Relaxed structures from a DFT study of Al(C2H5)3 adsorbed on Al-terminated RuAl(100) precovered with 2.5 (EtCp) per nm²

They can include metastable forms and reference structures, such as a clean host or a free molecule. Learned potentials proposed many of the starting structures, and made any amorphous part.

A slab (Al73C34H51Ru54), relaxed in rev-vdW-DF2 with the first 72 atoms held:
212
Lattice="12.6974 0 0 0 12.6974 0 0 0 32.5" pbc="T T F"
Al 0 0 6
Al 4.232 0 6
Al 8.465 0 6
Al 2.116 2.116 6
Al 6.349 2.116 6
Al 10.581 2.116 6
Al 0 4.232 6
Al 4.232 4.232 6
Al 8.465 4.232 6
Al 2.116 6.349 6
Al 6.349 6.349 6
Al 10.581 6.349 6
Al 0 8.465 6
Al 4.232 8.465 6
Al 8.465 8.465 6
Al 2.116 10.581 6
Al 6.349 10.581 6
Al 10.581 10.581 6
Ru 2.116 0 7.496
Ru 6.349 0 7.496
Ru 10.581 0 7.496
Ru 0 2.116 7.496
Ru 4.232 2.116 7.496
Ru 8.465 2.116 7.496
Ru 2.116 4.232 7.496
Ru 6.349 4.232 7.496
Ru 10.581 4.232 7.496
Ru 0 6.349 7.496
Ru 4.232 6.349 7.496
Ru 8.465 6.349 7.496
Ru 2.116 8.465 7.496
Ru 6.349 8.465 7.496
Ru 10.581 8.465 7.496
Ru 0 10.581 7.496
Ru 4.232 10.581 7.496
Ru 8.465 10.581 7.496
Al 0 0 8.993
Al 4.232 0 8.993
Al 8.465 0 8.993
Al 2.116 2.116 8.993
Al 6.349 2.116 8.993
Al 10.581 2.116 8.993
Al 0 4.232 8.993
Al 4.232 4.232 8.993
Al 8.465 4.232 8.993
Al 2.116 6.349 8.993
Al 6.349 6.349 8.993
Al 10.581 6.349 8.993
Al 0 8.465 8.993
Al 4.232 8.465 8.993
Al 8.465 8.465 8.993
Al 2.116 10.581 8.993
Al 6.349 10.581 8.993
Al 10.581 10.581 8.993
Ru 2.116 0 10.489
Ru 6.349 0 10.489
Ru 10.581 0 10.489
Ru 0 2.116 10.489
Ru 4.232 2.116 10.489
Ru 8.465 2.116 10.489
Ru 2.116 4.232 10.489
Ru 6.349 4.232 10.489
Ru 10.581 4.232 10.489
Ru 0 6.349 10.489
Ru 4.232 6.349 10.489
Ru 8.465 6.349 10.489
Ru 2.116 8.465 10.489
Ru 6.349 8.465 10.489
Ru 10.581 8.465 10.489
Ru 0 10.581 10.489
Ru 4.232 10.581 10.489
Ru 8.465 10.581 10.489
Al 4.225 0.001 11.96
Al 2.132 2.127 11.972
Al 6.336 2.123 11.965
Al 10.571 2.11 11.964
Al 0.005 4.247 11.962
Al 4.229 4.224 11.963
Al 8.467 4.233 11.96
Al 2.106 6.344 11.975
Al 10.595 6.342 11.961
Al 6.351 6.353 11.965
Al 0.01 8.461 11.962
Al 4.248 8.466 11.97
Al 8.446 8.473 11.972
Al 2.114 10.584 11.959
Al 6.35 10.568 11.962
Al 10.578 10.599 11.963
Al 8.481 12.693 11.973
Al 12.683 12.69 11.965
Ru 2.108 0.022 13.517
Ru 6.362 0.013 13.469
Ru 0.012 2.115 13.46
Ru 8.456 2.099 13.519
Ru 2.112 4.24 13.541
Ru 6.346 4.202 13.534
Ru 10.595 4.259 13.532
Ru 4.219 6.36 13.5
Ru 8.476 6.37 13.517
Ru 2.124 8.454 13.514
Ru 10.568 8.467 13.456
Ru 4.238 10.552 13.535
Ru 8.466 10.586 13.529
Ru 12.683 10.609 13.536
Ru 4.208 2.117 13.572
Ru 0.024 6.333 13.581
Ru 6.375 8.476 13.586
Ru 10.554 12.68 13.587
Al 10.606 2.122 14.743
Al 8.471 4.238 14.736
Al 6.343 6.333 14.741
Al 12.67 8.474 14.741
Al 2.112 10.59 14.735
Al 4.252 12.68 14.745
Al 12.691 0.063 14.84
Al 0.01 4.177 14.828
Al 4.224 4.258 14.772
Al 10.589 6.412 14.829
Al 10.564 10.524 14.832
Al 6.36 10.632 14.789
Al 2.057 2.127 14.942
Al 6.338 2.061 14.87
Al 2.158 6.36 14.936
Al 4.244 8.422 14.872
Al 8.526 8.482 14.94
Al 8.409 12.692 14.948
C 1.642 2.045 17.127
H 6.767 6.149 17.102
C 8.945 8.45 17.132
C 8.019 0.187 17.157
C 7.407 1.492 17.248
H 7.948 2.437 17.233
H 10.205 3.483 17.198
C 2.455 6.697 17.23
H 0.397 9.884 17.249
C 0.859 0.841 17.304
C 9.758 7.269 17.325
C 3.073 7.986 17.287
H 2.543 8.936 17.263
H 3.644 12.362 17.296
H 1.266 12.528 17.348
H 9.066 0.026 17.433
H 2.7 2.095 17.413
C 0.729 3.137 17.389
H 9.378 6.247 17.366
H 1.388 6.547 17.414
H 7.884 8.475 17.405
C 9.829 9.568 17.384
C 6.036 1.33 17.485
H 1.027 4.18 17.498
H 3.394 4.655 17.549
C 4.452 7.82 17.506
H 9.508 10.604 17.493
C 6.964 11.943 17.468
C 12.233 1.206 17.575
C 12.145 2.634 17.643
C 3.495 5.744 17.583
C 11.071 7.667 17.594
C 11.123 9.098 17.645
H 7.102 10.868 17.608
C 5.76 12.624 17.634
H 5.32 2.136 17.656
C 4.722 6.428 17.689
H 5.171 8.627 17.66
H 11.413 0.513 17.764
H 6.013 4.724 17.813
H 11.903 6.995 17.806
C 6.076 5.821 17.915
H 4.475 10.938 17.922
C 10.928 3.425 18.04
C 12.31 9.935 18.033
C 4.431 12.037 18.012
H 12 10.993 18.06
H 11.231 4.469 18.232
H 9.821 1.846 19.08
H 0.443 5.361 19.143
C 6.74 6.186 19.248
C 10.21 2.857 19.27
H 7.761 5.777 19.296
H 6.81 7.277 19.377
H 0.602 8.504 19.359
C 0.226 9.537 19.379
C 3.984 12.43 19.428
H 3.911 0.825 19.535
H 9.355 3.49 19.551
H 4.779 3.851 19.601
H 1.072 10.195 19.634
H 2.999 11.999 19.664
H 3.189 3.121 19.809
Al 2.93 5.662 20.006
H 10.893 2.8 20.129
C 0.931 5.553 20.114
H 6.167 5.782 20.092
C 3.862 3.901 20.217
H 3.333 8.192 20.201
H 12.178 9.607 20.186
H 4.707 12.066 20.172
H 0.549 6.538 20.438
H 0.754 3.467 20.781
C 3.619 7.334 20.84
H 4.719 7.367 20.898
C 0.474 4.479 21.119
H 12.08 4.481 21.28
C 4.218 3.557 21.675
H 4.708 2.573 21.775
H 4.904 4.303 22.109
H 0.937 4.623 22.11
H 1.919 7.542 22.226
C 3.021 7.533 22.248
H 3.324 3.535 22.318
H 3.339 8.481 22.713
H 3.319 6.725 22.937

A slab (Al73C34H51Ru54), relaxed in rev-vdW-DF2 with the first 72 atoms held:
212
Lattice="12.6974 0 0 0 12.6974 0 0 0 35" pbc="T T F"
Al 0 0 6
Al 4.233 0 6
Al 8.465 0 6
Al 2.116 2.116 6
Al 6.349 2.116 6
Al 10.581 2.116 6
Al 0 4.233 6
Al 4.233 4.233 6
Al 8.465 4.233 6
Al 2.116 6.349 6
Al 6.349 6.349 6
Al 10.581 6.349 6
Al 0 8.465 6
Al 4.233 8.465 6
Al 8.465 8.465 6
Al 2.116 10.581 6
Al 6.349 10.581 6
Al 10.581 10.581 6
Ru 2.116 0 7.496
Ru 6.349 0 7.496
Ru 10.581 0 7.496
Ru 0 2.116 7.496
Ru 4.233 2.116 7.496
Ru 8.465 2.116 7.496
Ru 2.116 4.233 7.496
Ru 6.349 4.233 7.496
Ru 10.581 4.233 7.496
Ru 0 6.349 7.496
Ru 4.233 6.349 7.496
Ru 8.465 6.349 7.496
Ru 2.116 8.465 7.496
Ru 6.349 8.465 7.496
Ru 10.581 8.465 7.496
Ru 0 10.581 7.496
Ru 4.233 10.581 7.496
Ru 8.465 10.581 7.496
Al 0 0 8.993
Al 4.233 0 8.993
Al 8.465 0 8.993
Al 2.116 2.116 8.993
Al 6.349 2.116 8.993
Al 10.581 2.116 8.993
Al 0 4.233 8.993
Al 4.233 4.233 8.993
Al 8.465 4.233 8.993
Al 2.116 6.349 8.993
Al 6.349 6.349 8.993
Al 10.581 6.349 8.993
Al 0 8.465 8.993
Al 4.233 8.465 8.993
Al 8.465 8.465 8.993
Al 2.116 10.581 8.993
Al 6.349 10.581 8.993
Al 10.581 10.581 8.993
Ru 2.116 0 10.489
Ru 6.349 0 10.489
Ru 10.581 0 10.489
Ru 0 2.116 10.489
Ru 4.233 2.116 10.489
Ru 8.465 2.116 10.489
Ru 2.116 4.233 10.489
Ru 6.349 4.233 10.489
Ru 10.581 4.233 10.489
Ru 0 6.349 10.489
Ru 4.233 6.349 10.489
Ru 8.465 6.349 10.489
Ru 2.116 8.465 10.489
Ru 6.349 8.465 10.489
Ru 10.581 8.465 10.489
Ru 0 10.581 10.489
Ru 4.233 10.581 10.489
Ru 8.465 10.581 10.489
Al 4.231 0.026 11.961
Al 2.125 2.097 11.954
Al 6.351 2.118 11.974
Al 10.577 2.114 11.966
Al 4.255 4.243 11.98
Al 8.457 4.224 11.985
Al 12.671 4.241 11.952
Al 6.344 6.336 11.97
Al 10.585 6.345 11.955
Al 2.127 6.364 11.959
Al 4.22 8.442 11.977
Al 0.007 8.47 11.969
Al 8.459 8.472 11.963
Al 2.1 10.579 11.981
Al 6.387 10.579 11.973
Al 10.578 10.589 11.983
Al 8.463 12.696 11.973
Al 12.696 12.691 11.961
Ru 2.115 4.221 13.434
Ru 4.249 10.582 13.398
Ru 2.133 0.006 13.528
Ru 0.01 2.127 13.49
Ru 4.228 2.117 13.528
Ru 8.467 2.136 13.527
Ru 8.47 6.321 13.494
Ru 0.003 6.363 13.509
Ru 2.109 8.473 13.541
Ru 6.321 8.463 13.512
Ru 10.598 8.492 13.5
Ru 0.02 10.57 13.529
Ru 6.322 12.676 13.534
Ru 10.584 12.665 13.549
Ru 6.338 4.232 13.578
Ru 10.57 4.237 13.572
Ru 4.241 6.369 13.555
Ru 8.462 10.583 13.576
Al 0.028 0.005 14.747
Al 8.458 8.439 14.731
Al 8.443 0.016 14.773
Al 6.339 2.111 14.793
Al 10.595 2.095 14.762
Al 2.117 2.159 14.843
Al 0.049 4.243 14.772
Al 2.114 6.319 14.771
Al 6.365 6.351 14.821
Al 10.583 6.395 14.756
Al 4.151 4.245 14.882
Al 12.687 8.465 14.904
Al 2.204 10.574 14.947
Al 4.214 12.65 14.882
Al 8.434 4.233 14.999
Al 4.207 8.518 14.996
Al 6.292 10.541 14.959
Al 10.595 10.535 14.956
C 4.209 9.453 16.827
C 3.046 10.507 16.847
C 5.494 10.303 16.947
H 0.43 10.502 17.034
C 3.427 4.203 17.127
C 8.561 4.331 17.127
C 3.726 11.81 17.143
H 3.603 1.975 17.212
C 2.961 2.852 17.201
H 9.652 4.235 17.176
C 12.265 9.858 17.159
C 10.905 10.298 17.231
H 4.466 4.492 17.294
H 12.102 5.501 17.327
H 8.33 6.573 17.259
C 12.292 8.461 17.34
H 8.026 8.67 17.342
C 5.093 11.641 17.329
H 7 12.611 17.349
C 1.567 2.879 17.405
C 2.295 5.045 17.356
C 7.905 5.588 17.443
H 10.616 11.333 17.445
C 1.146 4.242 17.513
H 2.342 6.128 17.512
H 0.498 7.865 17.484
H 6.322 9.868 17.517
H 3.183 12.692 17.496
H 0.922 2.013 17.563
C 10.948 8.042 17.65
C 10.118 9.158 17.629
H 2.295 10.27 17.62
H 5.644 0.986 17.729
H 7.932 2.241 17.7
C 7.701 3.306 17.687
H 4.119 8.763 17.687
H 4.847 6.45 17.824
H 11.773 3.846 17.853
H 10.646 7.031 17.925
H 8.354 10.29 17.942
C 6.035 12.663 17.89
C 12.481 4.685 17.97
C 8.681 9.241 18.037
C 6.688 5.338 18.068
C 6.575 3.91 18.223
H 6.196 7.375 18.443
C 5.709 6.389 18.517
H 5.744 3.387 18.696
C 12.466 5.158 19.432
C 6.286 12.445 19.391
C 8.438 8.739 19.465
H 0.411 6.041 19.566
H 8.668 7.667 19.553
H 6.714 11.449 19.58
H 11.447 5.429 19.748
H 6.988 0.501 19.78
H 7.39 8.889 19.768
C 5.183 6.172 19.939
H 4.628 5.225 20.018
H 5.348 12.523 19.959
H 0.139 4.365 20.099
H 4.5 6.985 20.232
H 9.087 9.281 20.169
H 6.012 6.139 20.662
H 9.347 11.557 20.948
H 11.341 9.045 21.37
H 10.769 12.302 21.622
H 8.829 1.231 21.693
C 9.761 11.936 21.902
H 9.514 7.375 22.072
H 11.132 6.669 22.178
C 8.903 0.404 22.42
C 11.1 8.861 22.433
H 7.875 0.081 22.646
C 10.483 7.458 22.591
H 12.078 8.883 22.953
Al 10.023 10.383 23.103
H 9.312 0.829 23.349
H 10.303 7.208 23.648
H 8.153 10.63 24.807
C 9.236 10.43 24.914
H 8.994 8.313 25.436
H 9.624 11.349 25.396
C 9.46 9.224 25.839
H 10.531 9.001 25.968
H 9.041 9.383 26.846

A slab (Al72C28H36Ru54), relaxed in rev-vdW-DF2 with the first 72 atoms held:
190
Lattice="12.6974 0 0 0 12.6974 0 0 0 32.5" pbc="T T F"
Al 0 0 6
Al 4.232 0 6
Al 8.465 0 6
Al 2.116 2.116 6
Al 6.349 2.116 6
Al 10.581 2.116 6
Al 0 4.232 6
Al 4.232 4.232 6
Al 8.465 4.232 6
Al 2.116 6.349 6
Al 6.349 6.349 6
Al 10.581 6.349 6
Al 0 8.465 6
Al 4.232 8.465 6
Al 8.465 8.465 6
Al 2.116 10.581 6
Al 6.349 10.581 6
Al 10.581 10.581 6
Ru 2.116 0 7.496
Ru 6.349 0 7.496
Ru 10.581 0 7.496
Ru 0 2.116 7.496
Ru 4.232 2.116 7.496
Ru 8.465 2.116 7.496
Ru 2.116 4.232 7.496
Ru 6.349 4.232 7.496
Ru 10.581 4.232 7.496
Ru 0 6.349 7.496
Ru 4.232 6.349 7.496
Ru 8.465 6.349 7.496
Ru 2.116 8.465 7.496
Ru 6.349 8.465 7.496
Ru 10.581 8.465 7.496
Ru 0 10.581 7.496
Ru 4.232 10.581 7.496
Ru 8.465 10.581 7.496
Al 0 0 8.993
Al 4.232 0 8.993
Al 8.465 0 8.993
Al 2.116 2.116 8.993
Al 6.349 2.116 8.993
Al 10.581 2.116 8.993
Al 0 4.232 8.993
Al 4.232 4.232 8.993
Al 8.465 4.232 8.993
Al 2.116 6.349 8.993
Al 6.349 6.349 8.993
Al 10.581 6.349 8.993
Al 0 8.465 8.993
Al 4.232 8.465 8.993
Al 8.465 8.465 8.993
Al 2.116 10.581 8.993
Al 6.349 10.581 8.993
Al 10.581 10.581 8.993
Ru 2.116 0 10.489
Ru 6.349 0 10.489
Ru 10.581 0 10.489
Ru 0 2.116 10.489
Ru 4.232 2.116 10.489
Ru 8.465 2.116 10.489
Ru 2.116 4.232 10.489
Ru 6.349 4.232 10.489
Ru 10.581 4.232 10.489
Ru 0 6.349 10.489
Ru 4.232 6.349 10.489
Ru 8.465 6.349 10.489
Ru 2.116 8.465 10.489
Ru 6.349 8.465 10.489
Ru 10.581 8.465 10.489
Ru 0 10.581 10.489
Ru 4.232 10.581 10.489
Ru 8.465 10.581 10.489
Al 4.224 0.004 11.963
Al 2.132 2.123 11.974
Al 6.335 2.123 11.964
Al 10.575 2.112 11.962
Al 0.003 4.247 11.963
Al 4.229 4.218 11.962
Al 8.465 4.234 11.96
Al 2.1 6.342 11.972
Al 10.595 6.343 11.966
Al 6.358 6.353 11.963
Al 0.007 8.461 11.962
Al 4.247 8.472 11.964
Al 8.449 8.472 11.974
Al 2.116 10.583 11.96
Al 6.352 10.567 11.962
Al 10.578 10.595 11.963
Al 8.482 12.691 11.972
Al 12.684 12.692 11.966
Ru 2.109 0.021 13.521
Ru 6.362 0.005 13.465
Ru 0.014 2.11 13.47
Ru 8.458 2.098 13.516
Ru 2.116 4.234 13.535
Ru 6.34 4.205 13.534
Ru 10.59 4.263 13.535
Ru 4.22 6.354 13.465
Ru 8.473 6.37 13.522
Ru 2.124 8.446 13.516
Ru 10.567 8.458 13.47
Ru 4.242 10.553 13.534
Ru 8.465 10.582 13.535
Ru 12.689 10.611 13.535
Ru 4.207 2.13 13.582
Ru 0.027 6.338 13.584
Ru 6.375 8.478 13.582
Ru 10.555 12.687 13.584
Al 10.601 2.13 14.74
Al 8.465 4.232 14.736
Al 6.325 6.339 14.743
Al 12.678 8.479 14.74
Al 2.116 10.581 14.736
Al 4.256 12.688 14.743
Al 6.343 2.057 14.845
Al 0.011 4.184 14.802
Al 4.221 4.283 14.806
Al 4.238 8.406 14.845
Al 10.571 10.533 14.802
Al 6.361 10.631 14.806
Al 12.689 0.058 14.853
Al 2.062 2.129 14.949
Al 2.176 6.342 14.946
Al 10.59 6.407 14.853
Al 8.52 8.478 14.949
Al 8.406 12.69 14.947
C 8.017 0.147 17.156
C 1.688 2.006 17.166
C 2.573 6.498 17.156
C 8.899 8.354 17.166
C 1.034 0.725 17.294
C 7.256 1.371 17.288
H 7.681 2.375 17.295
H 10.049 2.739 17.27
H 6.789 5.277 17.276
H 9.045 6.109 17.286
C 9.552 7.072 17.293
C 3.337 7.721 17.287
H 2.914 8.726 17.296
H 0.539 9.084 17.266
H 3.797 11.635 17.281
H 1.54 12.458 17.286
H 9.08 0.095 17.414
H 2.743 2.144 17.423
H 1.509 6.449 17.415
H 7.845 8.494 17.425
C 12.37 0.94 17.538
C 0.668 2.991 17.456
C 3.501 5.432 17.458
C 10.914 7.286 17.537
C 9.921 9.338 17.456
C 7.087 11.78 17.459
C 5.923 1.039 17.563
H 0.845 4.063 17.574
H 3.231 4.382 17.579
C 4.668 7.386 17.561
H 9.746 10.41 17.576
H 7.355 10.729 17.58
H 11.622 0.162 17.7
H 5.113 1.752 17.723
C 12.14 2.353 17.652
C 4.776 5.962 17.673
H 11.661 6.507 17.698
H 5.48 8.098 17.719
C 11.146 8.698 17.651
C 5.813 12.312 17.675
C 10.833 2.997 18.015
H 10.938 4.094 17.958
C 12.454 9.34 18.014
H 12.35 10.437 17.961
H 5.758 4.119 18.104
C 6.008 5.193 18.061
H 4.825 10.472 18.106
C 4.579 11.547 18.065
H 3.674 0.354 19.37
C 10.327 2.589 19.405
C 6.607 5.642 19.399
H 6.926 6.694 19.362
C 0.266 8.926 19.401
C 3.985 11.996 19.405
H 10.182 1.501 19.472
H 0.408 7.837 19.464
H 9.362 3.069 19.63
H 1.234 9.401 19.623
H 7.489 5.036 19.657
H 3.098 11.397 19.661
H 11.05 2.881 20.18
H 5.87 5.541 20.209
H 12.245 9.219 20.18
H 4.721 11.888 20.214
